First-principles data

- rutile SnO2 in P42/mnm, N on O's site, charge 0, spin 1/2, about C2v symmetry, nucleus: Sn with 5 O at 2.05 to 2.08 Å and 1 N at 2.11 Å, 2.11 Å from the atom with the most spin, mean of 2 alike: DD-PBE0 on HSE06 geometries net spin on the atom (in its Voronoi cell) -0.005 electrons
- reaction ScHCp2* → ScCp2* + H* on Al/Sc-terminated Al3Sc(111): rev-vdW-DF2 (remark: this method puts whole depositions too far uphill) reaction energy (each species adsorbed separately) -0.04 eV
- wurtzite GaN in P6₃mc, hexagonal, vacancy–iron complex (V_N–Fe_Ga), charge +1, spin 5/2, about Cs symmetry, nucleus: Ga with 3 N at 1.92 Å, 3.23 Å from the atom with the most spin: HSE06 hybrid DFT (remark: the isotropic part lacks core polarization) principal ⁶⁹Ga hyperfine value (smallest in size) 9.01 MHz, principal ⁶⁹Ga hyperfine value (middle in size) 9.47 MHz, principal ⁶⁹Ga hyperfine value (largest in size) 14.4 MHz
- bare Rh(111), surface Rh atom (bonded to 9 Rh, and to Zn of the adsorbate; level with the adsorbate-free surface's top heavy atom; one of 3 alike) beside reacted ZnMe2 (split into CH3Zn (on Rh) and CH3 (on Rh)), coverage 1.01 per nm²: r²SCAN ΔSCF on r²SCAN+rVV10 geometries (remark: its lab check passed, but had no case like this; other products may be lower) core-level Rh 3d5/2 binding energy (from the Fermi level, calibrated to one measured line) 306.81 eV, core-level Rh 3d5/2 binding-energy shift (relative to the substrate's own line) -0.41 eV, initial-state part of the Rh 3d5/2 shift (relative to the substrate's own line) -0.48 eV, final-state (screening) part of the Rh 3d5/2 shift (relative to the substrate's own line) 0.07 eV
- the reaction HF* + O* → OH* + F* on Ru(0001): r²SCAN+rVV10//rev-vdW-DF2 (remark: the same calculation in rev-vdW-DF2 missed its lab check) activation barrier from the separately adsorbed reactants 0.14 eV
- substitutional nitrogen impurity (N_O) in low-density (4.75 g cm⁻³) amorphous InGaZnO₄, O site originally coordinated by Ga (1.83 Å) and two In (2.10, 2.21 Å), EF at the CBM, referenced to ½N₂ and ½O₂: HSE06 hybrid DFT (remark: a learned potential made the glass; not checked against measurements, and a related check on crystals missed; one site in one model) formation energy (charge +1) 6.30 eV, formation energy (charge -1) 4.05 eV
- TiSi2 in Fddd, F on Si's site, with a the shortest axis and c the longest: GGA-PBEsol (remark: not checked against measurements) formation energy relative to that of F's most stable site (extreme Ti-rich limit, where a native defect costs no energy) 0.00 eV, formation energy relative to that of F's most stable site (extreme Si-rich limit, where a native defect costs no energy) 1.80 eV, formation energy relative to that of F's most stable site (chemical potentials midway between their two extremes) 0.00 eV
- CH₃NCH₂ on the mixed aluminum/iridium-terminated IrAl (110) surface: detailed balance with unit sticking on r²SCAN+rVV10//rev-vdW-DF2 (remark: the same calculation in rev-vdW-DF2 missed its lab check on binding energies) log10 of the desorption rate constant in s⁻¹ (200 °C) -0.7, log10 of the desorption rate constant in s⁻¹ (300 °C) 2.5, log10 of the desorption rate constant in s⁻¹ (400 °C) 4.8
- isolated neutral Li–Hf atom pair, lowest-lying state found, central collision (b = 0), energy in the centre-of-mass frame: scalar-relativistic r²SCAN (remark: not checked against measurements; lacks spin-orbit coupling, which matters here) distance of closest approach (at 1 eV) 1.883 Å, distance of closest approach (at 3 eV) 1.609 Å, distance of closest approach (at 10 eV) 1.273 Å, distance of closest approach (at 30 eV) 1.012 Å, distance of closest approach (at 100 eV) 0.741 Å
- Si-I, tellurium–gold complex (Te_Si–Au_Si), N↑ − N↓ equivalent to 1 μB at q = 0 and 0 μB at q = -1: HISS (remark: this method missed its lab check) transition level above valence band (0/-1) 1.12 eV, transition level below conduction band (0/-1) 0.30 eV
- orthorhombic PtTaTe₅ in Cmcm, orthorhombic, r²SCAN geometry, a < b < c setting: PBEsol + Boltzmann transport with a constant relaxation time (remark: the same calculation in r2SCAN missed its lab check on Hall coefficients for a constant mean free path; without dispersion, so weakly bound layers or chains may lie too far apart; so anisotropic that a polycrystal's value can lie far from the mean) ordinary weak-field Hall coefficient at 295 K (negative if electron-like) (field along a) 0.865 ×10⁻¹⁰ m³/C, ordinary weak-field Hall coefficient at 295 K (negative if electron-like) (field along b) 5.81 ×10⁻¹⁰ m³/C, ordinary weak-field Hall coefficient at 295 K (negative if electron-like) (field along c) 2.44 ×10⁻¹⁰ m³/C, ordinary weak-field Hall coefficient at 295 K (negative if electron-like) (averaged over directions) 3.04 ×10⁻¹⁰ m³/C
- bare W(110), (diisopropylamino)silane adsorbed on a full inhibitor layer of aniline (bound by aniline → C6H6N* + ½ H2; 2.0 per nm²), 1.48 nm² cell: transition-state theory on r²SCAN+rVV10 (remark: not checked against measurements; with estimated vibrations) Arrhenius activation energy of molecular desorption (250 °C) 3.72 eV, log10 of the prefactor of molecular desorption in s⁻¹ (250 °C) 18.7, log10 of the rate constant of molecular desorption in s⁻¹ (150 °C) -25.6, log10 of the rate constant of molecular desorption in s⁻¹ (250 °C) -17.1, log10 of the rate constant of molecular desorption in s⁻¹ (350 °C) -11.3
- junction of (001)-oriented rock-salt TiN with (111)-oriented face-centered cubic iridium, bottom layer named first, 11:16 surface-cell coincidence, residual strain ≤ 1.8%, close-packed rows at 4° to those of the preceding crystal: LAK + Landauer transport (remark: the same calculation in r2SCAN missed its lab check on sharp joins of pure metals; an idealized interface; a lower structure may exist) specific resistance 3.43 fΩ m², mean electron reflection probability (incident from the lower TiN) 78.6 %, mean electron reflection probability (incident from the upper Ir) 87.2 %, Landauer conductance per area 0.2418 ×10¹⁵ S/m²
- amorphous oxide with a metal composition of In:Ga:Zn = 5:1:6, Zn atom (neighbours O at 1.94, 1.97, 1.97 and 2.10 Å; nearest metal In at 3.05 Å; 2.45 Å from the defect) at interstitial H (charge +1; as a hydroxyl; nearest metals Zn at 2.3 Å, Zn at 2.5 Å, In at 2.5 Å, In at 2.7 Å and In at 2.9 Å): r²SCAN ΔSCF (remark: not checked against measurements; a learned potential made the glass; without the cell's charged background, about 0.2 eV higher per unit of positive charge) core-level Zn 2p binding-energy shift (relative to its element's mean in the defect-free film) 0.60 eV
- reaction Ir(chd)* + O* → Ir* + cyclo[CH(O)CHCH2CH2CHCH]* on Ir(211), chd: 1,3-cyclohexadiene: rev-vdW-DF2 (remark: the barrier may be far too high, as the path may not begin at the reactant's lowest pose) Ir-C distance in the transition state (breaking bond) 3.81 Å, C-O distance in the transition state (forming bond) 1.85 Å, magnitude of the transition state's imaginary frequency (rigid slab) 343 cm-1, net Bader charge on the adsorbate in the transition state -0.54 e, zero-point correction to the forward barrier -0.03 eV
- wz-CoO(0001) with 5.7 bridging OH nm⁻², as a model of the native oxide on cobalt, reaction MoCl5 → MoCl4* + Cl* at a full inhibitor layer of acetylacetone (enol) (bound by Hacac + OH* → C5H7O2* + H2O; 2.8 per nm²), 1.40 nm² surface unit cell, gas-phase pressure of 10 Pa: transition-state theory on r²SCAN+rVV10 (remark: not checked against measurements; a higher saddle may lie on the way; from a constrained structure, not a true saddle; its electronic state is in doubt; other bonds change too; with estimated vibrations) log10 of the reverse rate constant in s⁻¹ (400 °C) 9.8